Calculated properties

Within rev-vdW-DF2, the reaction RhCp(CO)2* → Rh(cyclo[CCHCHCHCH])(CO)2* + H* on Rh(111) precovered with 10.2 O per nm² (1.57 nm² cell) is found to have a carbon-hydrogen distance in the activated complex (bond being broken) of 1.65 Å, an absolute value of the transition-state imaginary frequency, frozen slab of 762 1/cm, a net atomic Bader charges summed over the adsorbate in the transition state of 0.24 e and a zero-point energy correction to the forward activation energy of -0.17 eV.
the elementary step CH3C(O)CC(CH)O* + * → CH2C(O)CC(CH)O* + H* on Mo(110) was studied in rev-vdW-DF2, where its carbon-hydrogen distance in the activated complex (bond being broken) equals 1.51 Å, its absolute value of the transition-state imaginary frequency, frozen slab equals 1019 1/cm, its net atomic Bader charges summed over the adsorbate in the transition state equals -2.66 e and its zero-point energy correction to the forward activation energy equals -0.17 eV.
acac* + O* → CH3C(O)CHC(CH2)O* + OH* on the Ru(10-15) surface (acac: acetylacetonate) was studied in rev-vdW-DF2, where its carbon-hydrogen distance in the activated complex (bond being broken) equals 1.48 Å, its transition-state H–O distance for the bond being formed equals 1.21 Å, its absolute value of the transition-state imaginary frequency, frozen slab equals 1485 1/cm, its net atomic Bader charges summed over the adsorbate in the transition state equals -1.51 e and its zero-point energy correction to the forward activation energy equals -0.16 eV.
the reaction Ir(Me-amd)(CO)2* → Ir(CH3NC(CH3)NCH2)(CO)2* + H* on Ir(111) (Me-amd: N,N'-dimethylacetamidinate) was studied in rev-vdW-DF2 (remark: the barrier may be too low, as DFT didn't follow the whole path), where its carbon-hydrogen distance in the activated complex (bond being broken) equals 1.64 Å, its absolute value of the transition-state imaginary frequency, frozen slab equals 353 1/cm, its net atomic Bader charges summed over the adsorbate in the transition state equals -0.18 e and its zero-point energy correction to the forward activation energy equals -0.12 eV.